First-principles data

With LAK, we obtain for tetragonal O4TaV (#109) (remark: doubtful: it includes the strain energy of another functional's geometry) an energy of formation of -3.07 eV/atom.

Calculations on a (1 0 0)-oriented orthorhombic CCsNS surface (#62) (12.3 Å film) with r2SCAN yield an electron affinity of 0.93 eV.

Calculations on a (11-20)-oriented rhombohedral Cd3S3Se2Zn2 surface (#160) (8.1 Å film) with SCAN yield a computed band gap of 2.16 eV.

With PW91, we obtain for a (11-20) slab of rhombohedral silver bismuth sulfide (AgBiS2) (#166) (4.0 Å film) (remark: doubtful: it includes the strain energy of another functional's geometry) a surface energy of 0.19 J/m2.

With PBE, we obtain for a (11-20)-oriented hexagonal HfMoN2 surface (#187) (5.4 Å film) a work function of 3.43 eV.

With PBE+rVV10L, we obtain for Ta2Ti2P3N (I4/mmm) a density of states within about 0.4 eV of the Fermi level of 0.685 states/eV per atom.

Calculations on trigonal CuS2Sc (#156) with SevenNet-0+D3(BJ) (machine-learned potential) yield an energy of formation of -1.41 eV/atom.

Calculations on C2SiTi3 MAX phase with r2SCAN yield a density of states within about 0.4 eV of the Fermi level of 0.303 states/eV per atom.

With LAK, we obtain for a neutral Al-on-Sc antisite in Sc2AlGaN4 (P4/mmm) (32-atom cell, from the pure elements) (remark: doubtful: it includes the strain energy of another functional's geometry) a defect formation energy of 1.28 eV.

With HSEsol, we obtain for a neutral vacancy on the Ge sublattice (site 3 of 3) in monoclinic Ge3N8Si3 (#6) (28-atom cell) a computed widest gap near the Fermi level of 2.919 eV, a computed gap between filled and empty levels of 0.000 eV, a net spin moment of the cell of 4 μB and a largest spin moment on one atom of 0.785 μB.

With HSE06, we obtain for an atomically thin sheet of rhombohedral BiSbSnTe4 (#160) (2 layers) (remark: doubtful) an electron affinity of 4.36 eV.

Calculations on trigonal C2SiV (#156) with PBE yield a lattice constant a of 3.122 Å and a lattice constant c of 5.276 Å.

With PET-OMAD-S (machine-learned potential), we obtain for a (0 1 0)-oriented orthorhombic GaLi2 surface (#63) (14.0 Å film) a surface energy of 1.21 J/m2.

With PBE+D3(BJ), we obtain for the (11-20) surface of Mg2Zn3S5 (R3m) (7.7 Å film) an ionization energy of 6.17 eV.

With PBE, we obtain for monoclinic Ge2NiPt (#14) (remark: doubtful: it includes the strain energy of another functional's geometry) an energy of formation of -0.33 eV/atom.

Calculations on a (11-20)-oriented rhombohedral AlN4Sc3 surface (#166) (7.8 Å film) with HSE06 yield an ionization energy of 3.86 eV.